Task: estimate the DD-PBE0 on HSE06 geometries result for Sb on N's site in wurtzite AlN (P63mc) (charge +1, spin 1/2, about C3v symmetry, nucleus: Sb with 4 Al at 2.39 to 2.55 Å, part of the defect and with the most spin) (remark: the isotropic part lacks core polarization).
Answer: isotropic ¹²¹Sb hyperfine coupling constant 127 MHz and anisotropic ¹²¹Sb hyperfine constant b (A∥ = a + 2b) 446 MHz